Calculated properties

We ran r2SCAN on LaMnRuP₂ (F222) and found that its electronic density of states near the Fermi level (within about 0.4 eV) is 0.554 states/eV per atom. We ran LDA on RuWMoO₈ (Cm) (+0.75% biaxial strain in the (100) plane) and found that its electronic density of states near the Fermi level (within about 0.4 eV) is 0.248 states/eV per atom. We ran PBEsol on Co₃Au₃Ag₂ (Pm) and found that its electronic density of states near the Fermi level (within about 0.4 eV) is 1.104 states/eV per atom and its largest atomic spin magnetic moment is 1.871 Bohr magnetons. We ran r2SCAN-L on Pb₂Bi₂Te₅ (P3̄m1) and found that its electronic density of states near the Fermi level (within about 0.4 eV) is 0.414 states/eV per atom. We ran rev-vdW-DF2 on W2Re2S5Te3 (P3m1) and found that its electronic density of states near the Fermi level (within about 0.4 eV) is 0.354 states/eV per atom. When MgCu₂Zn₃O₆ (P31m) is calculated with LDA, the electronic density of states near the Fermi level (within about 0.4 eV) is 0.583 states/eV per atom, the spin polarization around the Fermi energy is -35.37 % and the largest atomic spin magnetic moment is 0.547 Bohr magnetons. We ran LDA on La2Cu2O5 (Pbam) and found that its electronic density of states near the Fermi level (within about 0.4 eV) is 0.244 states/eV per atom. When Ti₄CoCu₈Al₃ (P4/mmm) (+1.6% biaxial strain in the (001) plane) is calculated with HISS (remark: doubtful: the cells may be in different spin or electronic states, so their differences needn't come from the stated change), the electronic density of states near the Fermi level (within about 0.4 eV) is 0.356 states/eV per atom, the spin polarization around the Fermi energy is 8.23 % and the largest atomic spin magnetic moment is 2.335 Bohr magnetons. When AgPb₂As₃ (Cc) is calculated with optB86b-vdW, the electronic density of states near the Fermi level (within about 0.4 eV) is 0.263 states/eV per atom. We ran TM on Ni₅Sn (R32) (spins alternating (10-10) planes) and found that its electronic density of states near the Fermi level (within about 0.4 eV) is 1.515 states/eV per atom and its largest atomic spin magnetic moment is 0.000 Bohr magnetons. We ran GFN1-xTB (tight binding) on NbW₃S₄Se₄ (P6̄m2) (-3% biaxial strain in the (0001) plane) and found that its electronic density of states near the Fermi level (within about 0.4 eV) is 0.477 states/eV per atom. When HfZr₃STe₇ (P3m1) (+1.6% biaxial strain in the (0001) plane) is calculated with r2SCAN+D3(BJ), the electronic density of states near the Fermi level (within about 0.4 eV) is 0.228 states/eV per atom, the strain energy per atom is 4.555 meV/atom and the average in-plane stress (tensile positive) is 1.517 GPa.